First-principles data

Q: What does r2SCAN meta-GGA give for Ni substituting for Al at the Σ5 (310)[001] symmetric tilt grain boundary in θ-CuAl2 (substituting for Al 2.0 Å from the boundary plane, one solute atom per 0.91 nm²) (remark: not checked against measurements)?
A: The E_seg relative to a substitutional site in bulk CuAl2 (negative if bound) is -0.26 eV.

Q: What does r2SCAN meta-GGA give for Ru replacing Cu at the coincident-site interface formed by Al-terminated θ-CuAl2(001) and O-terminated α-quartz SiO2(0001) (substitution at the most compressed Cu site, coverage one solute per 1.08 nm², 3 and 5 surface cells matched, relative rotation 15°, SiO2 strained 3.5% and -0.4%) (remark: not checked against measurements; an idealized interface, with no sites tried inside the SiO2; the partner has distorted)?
A: The E_seg relative to a substitutional site in bulk CuAl2 (negative if bound) is 0.22 eV.